DFT results

We ran r²SCAN+U on TaTiCrO6 (space group Cmm2) and found that its E_form is -3.00 eV atom⁻¹.
We ran r2SCAN on WZr2HfC4 (space group P63/mmc) and found that its E_form is -0.80 eV atom⁻¹.
We ran r2SCAN on zinc silicon nitride (space group Pca21) and found that its E_form is -0.96 eV atom⁻¹.
When Au6W7Ta8 (space group C2/m) is calculated with r2SCAN, the E_form is -0.06 eV atom⁻¹.
When TiSi2O6 (space group I-42d) is calculated with HSE06, the E_form is -2.99 eV atom⁻¹.
We ran r²SCAN+rVV10 on HfMg2S4 (space group Cmmm) and found that its E_form is -1.74 eV atom⁻¹.
We ran r²SCAN+rVV10 on NaSi (space group C2/c) and found that its E_form is -0.06 eV atom⁻¹.
When ZrTiNbO6 (space group P21/c) is calculated with r2SCAN, the E_form is -3.25 eV atom⁻¹.
We ran r2SCAN on Sn4Ru5Nb4 (space group P-43m) and found that its E_form is -0.28 eV atom⁻¹.
When Ga18La6Ca6GeO6S35 (space group P1) is calculated with HSE06, the E_form is -1.55 eV atom⁻¹.
When KAgGaAlO4 (space group Pc) is calculated with r2SCAN, the E_form is -2.05 eV atom⁻¹.
When CsTlSr2TiNb2O10 (space group Cc) is calculated with r2SCAN, the E_form is -2.92 eV atom⁻¹.
We ran r²SCAN+rVV10 on cubic lanthanum aluminate (space group Pm-3m) and found that its E_form is -3.71 eV atom⁻¹. In the lab, LaAlO3 (perovskite, R-3c) shows a formation enthalpy of -1801.6 kJ/mol, or -3.7345 eV/atom (298 K).
We ran r2SCAN on Hg2MgO2 (space group R-3m) and found that its E_form is -1.30 eV atom⁻¹.
We ran r2SCAN on Be7Al2C2N4 (space group R-3c) and found that its E_form is -0.86 eV atom⁻¹.
When Pd3Zr25Ge12 (space group P63/mcm) is calculated with r2SCAN, the E_form is -0.77 eV atom⁻¹.
We ran r²SCAN+rVV10 on Cd3HgSe8 (space group R-3) and found that its E_form is -0.37 eV atom⁻¹.
We ran r²SCAN+rVV10 on TiAg2BaTe4 (space group I-42m) and found that its E_form is -0.76 eV atom⁻¹.
We ran HSE06 on Sr5Tl4O7 (space group C2/m) and found that its E_form is -1.91 eV atom⁻¹.
When ZnIn2As2Te (space group P3m1) is calculated with r²SCAN+rVV10, the E_form is -0.41 eV atom⁻¹.
When Pb2PO4I (space group P21/c) is calculated with r2SCAN, the E_form is -1.84 eV atom⁻¹.
When Zr4Hf5N10 (space group P63/mmc) is calculated with r2SCAN, the E_form is -1.79 eV atom⁻¹.
We ran r2SCAN on Ti2LiO2N (space group P63/mmc) and found that its E_form is -2.49 eV atom⁻¹.
When NiCaBN (space group P4/nmm) is calculated with r²SCAN+rVV10, the E_form is -1.01 eV atom⁻¹.